Calculated properties

RPBE on r2SCAN geometries predicts that Cr migration by the vacancy mechanism in NiAl [Pm-3m] (on Ni's site, paired with a vacancy of Ni) (remark: not checked against measurements) has a solute–vacancy binding enthalpy at 0 K (positive when the pair is bound) of 0.09 eV. transition-state theory on HSE06-D3(BJ)//r2SCAN+rVV10 with a CCSD(T) cluster correction gives the reaction O-SiH(OH)2* + H2O → O-Si(OH)3* + H2 (co-reactant's ligand exchange; following O-H* + SiH(NMe2)3 → O-SiH(NMe2)2* + HNMe2 and then O-SiH(NMe2)2* + H2O → O-SiH(NMe2)(OH)* + HNMe2 and then O-SiH(NMe2)(OH)* + H2O → O-SiH(OH)2* + HNMe2; the grafted Si is bonded to one O of the surface) on α-cristobalite SiO2(101) surface with 4.9 single silanol groups/nm² (1.63 nm² cell) (remark: r2SCAN+rVV10 missed its lab check on barriers; a higher saddle may lie on the way) a log10(k/s⁻¹) from the adsorbed state at 300 °C of -4.5 and a log10(k/s⁻¹) from the adsorbed state at 400 °C of -2.0. HSE06 ΔSCF predicts that an O atom (bonded to 1 Si at 1.64 Å and 2 In at 2.13 to 2.34 Å; 2.8 Å from the defect's centre; 0.1 Å into the amorphous SiO2 from the interface) at an O vacancy with added NH (charge 0; 1.6 Å into the amorphous InGaZnO4 from the interface) in a stack of amorphous SiO2 on amorphous InGaZnO4 (remark: atoms' shifts narrowly missed their lab check; one small model of the interface; includes this model's interface dipole) has a ΔE_B(O 1s) referenced to the average line position inside the a-InGaZnO4 layer without the defect of 0.97 eV. harmonic transition-state theory on r2SCAN+rVV10//rev-vdW-DF2 gives HCOOH* dissociation to CHOH* and O* on the Ru(0001) surface at a Cp precoverage of 1.3 nm⁻² (1.59 nm² cell) (remark: the same calculation in rev-vdW-DF2 missed its lab check on clean surfaces' barriers; an adsorbed state may be short-lived) a log10 of the reverse rate constant in s⁻¹ at 300 °C, per site at unit coverages of -0.2.